We ran DFT (PBE) on the Pb3Mg (11-20) surface (P-6m2, hexagonal) (t_film = 7.0 Å) (remark: doubtful) and found that its density of states within about 0.2 eV of the Fermi level is 0.516 states/eV per atom.

When the CoRh (100) surface (Pmmn, orthorhombic) (t_film = 7.8 Å) is calculated with optB88-vdW, the density of states within about 0.2 eV of the Fermi level is 1.722 states/eV per atom, the spin polarisation near the Fermi level is -16.14 % and the largest spin moment on one atom is 1.804 μB.

We ran DFT (PBEsol) on the NbTiSi4 (110) surface (F222, orthorhombic) (t_film = 4.1 Å) and found that its density of states within about 0.2 eV of the Fermi level is 0.635 states/eV per atom.

We ran rev-vdW-DF2 on the (010) surface of AuCuSn2 (Pnnm) (7.3 Å film) and found that its density of states within about 0.2 eV of the Fermi level is 0.509 states/eV per atom.

When a freestanding sheet of NiSBr (Pmmn, orthorhombic) (1 ML) is calculated with rev-vdW-DF2, the density of states within about 0.2 eV of the Fermi level is 0.647 states/eV per atom.

We ran DFT (PBE) on the (110) surface of Ta2MoCo (Fm-3m) (4.4 Å film) and found that its density of states within about 0.2 eV of the Fermi level is 1.304 states/eV per atom.

When a (110) slab of CdSe (slab thickness of about 8 Å) is calculated with DFT-LDA, the density of states within about 0.2 eV of the Fermi level is 0.093 states/eV per atom.

We ran DFT (PBE) on the ordered Zr0.5Ti0.5Ge (010) surface (Amm2, orthorhombic) (t_film = 7.7 Å) and found that its density of states within about 0.2 eV of the Fermi level is 0.789 states/eV per atom.

We ran DFT-LDA on the (010) surface of TaNbB2 (Amm2) (4.9 Å film) and found that its density of states within about 0.2 eV of the Fermi level is 0.760 states/eV per atom.

When the Cu2LaGe2 (100) surface (I4/mmm, tetragonal) (t_film = 8.5 Å) is calculated with rev-vdW-DF2, the density of states within about 0.2 eV of the Fermi level is 0.542 states/eV per atom.

When the (100) surface of SrPdZnSi2 (I-4m2) (6.4 Å film) is calculated with DFT (PBE), the density of states within about 0.2 eV of the Fermi level is 0.404 states/eV per atom.

When the (100) surface of CoFe (Cmmm) (8.5 Å film) is calculated with DFT (PBE), the density of states within about 0.2 eV of the Fermi level is 1.058 states/eV per atom, the spin polarisation near the Fermi level is -63.56 % and the largest spin moment on one atom is 2.900 μB.

When Sn2IrCuIn2 (R-3m, rhombohedral) is calculated with DFT (PBE), the density of states within about 0.2 eV of the Fermi level is 0.462 states/eV per atom.

We ran DFT (PBEsol) on the Sn2Ni3Ag2 (001) surface (C2/m, monoclinic) (t_film = 14.9 Å) and found that its density of states within about 0.2 eV of the Fermi level is 0.652 states/eV per atom.

We ran DFT-LDA on the PdPtGeSi (010) surface (P2_1/m, monoclinic) (t_film = 7.2 Å) and found that its density of states within about 0.2 eV of the Fermi level is 0.444 states/eV per atom.

We ran DFT (PBE) on anti-CdI2-type Ti2O and found that its density of states within about 0.2 eV of the Fermi level is 0.360 states/eV per atom.

When the 4H-Ag (0001) surface (P6_3/mmc, hexagonal) (t_film = 12.1 Å) is calculated with DFT (PBE), the density of states within about 0.2 eV of the Fermi level is 0.288 states/eV per atom.

When the (110) surface of Fe2PtPd (Pmmm) (6.5 Å film) is calculated with DFT (PBEsol), the density of states within about 0.2 eV of the Fermi level is 0.875 states/eV per atom, the spin polarisation near the Fermi level is -64.31 % and the largest spin moment on one atom is 3.010 μB.

We ran DFT (PBE) on the hcp Pd (10-10) surface (P6_3/mmc, hexagonal) (t_film = 7.1 Å) (remark: doubtful: the cells may differ in a second way, such as a distortion that only some of them made, so their differences needn't come from the stated change) and found that its density of states within about 0.2 eV of the Fermi level is 2.001 states/eV per atom.

When the (10-10) facet of moncheite (PtTe2) (t_film = 7.0 Å) is calculated with AM05, the density of states within about 0.2 eV of the Fermi level is 0.193 states/eV per atom.

We ran r2SCAN meta-GGA on the omega-phase Ti (10-10) surface (t_film = 12.9 Å) and found that its density of states within about 0.2 eV of the Fermi level is 1.185 states/eV per atom.

Measurements on Co2MnSi (Fm-3m) find an ordered moment of 3.57 μB (Heusler, for Mn). We ran vdW-DF2 on Heusler Co2MnSi (Fm-3m, cubic) and found that its density of states within about 0.2 eV of the Fermi level is 0.286 states/eV per atom, its mean Fermi velocity is 5.438 10⁵ m/s, its spin polarisation near the Fermi level is 99.88 % and its largest spin moment on one atom is 2.998 μB.

When NbTa2Ge6 (C222, orthorhombic) is calculated with r2SCAN+SOC, the density of states within about 0.2 eV of the Fermi level is 0.366 states/eV per atom.

We ran DFT (PBE) on the Cu2SrSb2 (100) surface (P4/nmm, tetragonal) (t_film = 9.0 Å) and found that its density of states within about 0.2 eV of the Fermi level is 0.394 states/eV per atom.

When the CsCl-type AgLi (110) surface (t_film = 9.0 Å) is calculated with DFT (PBE), the density of states within about 0.2 eV of the Fermi level is 0.323 states/eV per atom.

We ran PW91 on the TiAs (11-20) surface (P6_3/mmc, hexagonal) (t_film = 7.3 Å) and found that its density of states within about 0.2 eV of the Fermi level is 0.849 states/eV per atom.

We ran vdW-DF-C09 on a (111) slab of Au3Li (t ≈ 9 Å, outermost Au atoms replaced with Hg) and found that its density of states within about 0.2 eV of the Fermi level is 0.180 states/eV per atom.

We ran DFT (PBE) on a (100) film of WP (about 9 Å thick, with N for the outermost P) and found that its density of states within about 0.2 eV of the Fermi level is 0.618 states/eV per atom.

When Cd2Au3 (C2/m, monoclinic) is calculated with DFT (PBEsol), the density of states within about 0.2 eV of the Fermi level is 0.268 states/eV per atom.

We ran WC on fluorite-type CoSi2 (Fm-3m) and found that its density of states within about 0.2 eV of the Fermi level is 0.350 states/eV per atom and its mean Fermi velocity is 7.352 10⁵ m/s.

When the (11-20) surface of ZnSiSb2 (R3m) (6.4 Å film) is calculated with DFT (PBEsol), the density of states within about 0.2 eV of the Fermi level is 0.556 states/eV per atom.

When the BiInIr (110) surface (F-43m, cubic) (t_film = 11.4 Å) is calculated with r2SCAN meta-GGA, the density of states within about 0.2 eV of the Fermi level is 0.502 states/eV per atom.